DFT results

1. SiC (P6₃mc, hexagonal), basal 90° Shockley partial, 4H polytype, Burgers vector 1/3⟨1-100⟩, line along ⟨11-20⟩, glide plane (0001), core structure: glide set, with the single-period reconstruction, dipole array with cores 19 Å apart: r²SCAN (remark: not checked against measurements) d_min(Si-C) at the Si core 1.84 Å, max. Si-C bond length, Si core 2.02 Å, d_Si-Si (Si core) 2.39 Å